Computed values

melt-quenched amorphous InGaZnO4 (quench rate 270 K/ps), O atom (bonded to 2 In and 1 Zn; 3.97 Å from the defect) at an O vacancy (charge +2; the missing O was bonded to 2 In and 1 Zn; nearest metals Zn at 2.0 Å, In at 2.0 Å, In at 2.6 Å, Ga at 3.1 Å and Ga at 3.2 Å)
functional: LAK on r2SCAN geometries
remark: such values missed their lab check; a learned potential made the glass
NQCC C_Q for ¹⁷O: 2.99 MHz